[rev-vdW-DF2] coherent epitaxial Al film on Ag(111) (remark: the same calculation in r2SCAN+rVV10 missed its lab check on wetting): energy per atom to add monolayer 1 from the unstrained bulk metal (negative if it wets) = -0.09 eV, energy per atom to add monolayer 2 from the unstrained bulk metal = -0.05 eV, energy per atom to add monolayer 3 from the unstrained bulk metal = 0.03 eV, change in surface energy from the first monolayer, against the bulk metal = -0.21 J/m², binding energy per atom of the first monolayer against free atoms (positive if bound) = 3.44 eV, energy per atom to bury the first monolayer under the substrate's top layer = -0.04 eV
[RPBE] pseudomorphic Re on Cu(111) (remark: the same calculation in r2SCAN+rVV10 missed its lab check on wetting): energy per atom to add monolayer 1 from the unstrained bulk metal (negative if it wets) = 1.03 eV, energy per atom to add monolayer 2 from the unstrained bulk metal = 0.32 eV, energy per atom to add monolayer 3 from the unstrained bulk metal = 0.42 eV, change in surface energy from the first monolayer, against the bulk metal = 2.82 J/m², binding energy per atom of the first monolayer against free atoms (positive if bound) = 6.02 eV, energy per atom to bury the first monolayer under the substrate's top layer = -0.07 eV
[GGA-PBEsol] coherent epitaxial W film on Al(110) (remark: the same calculation in r2SCAN+rVV10 missed its lab check on wetting): energy per atom to add monolayer 1 from the unstrained bulk metal (negative if it wets) = 1.90 eV, energy per atom to add monolayer 2 from the unstrained bulk metal = 0.17 eV, energy per atom to add monolayer 3 from the unstrained bulk metal = 0.34 eV, change in surface energy from the first monolayer, against the bulk metal = 2.67 J/m², binding energy per atom of the first monolayer against free atoms (positive if bound) = 7.24 eV, energy per atom to bury the first monolayer under the substrate's top layer = -1.72 eV
[GGA-PBEsol] pseudomorphic Au on Ag(110) (remark: the same calculation in r2SCAN+rVV10 missed its lab check on wetting): energy per atom to add monolayer 1 from the unstrained bulk metal (negative if it wets) = -0.08 eV, energy per atom to add monolayer 2 from the unstrained bulk metal = -0.01 eV, energy per atom to add monolayer 3 from the unstrained bulk metal = 0.02 eV, change in surface energy from the first monolayer, against the bulk metal = -0.11 J/m², binding energy per atom of the first monolayer against free atoms (positive if bound) = 3.81 eV, energy per atom to bury the first monolayer under the substrate's top layer = -0.09 eV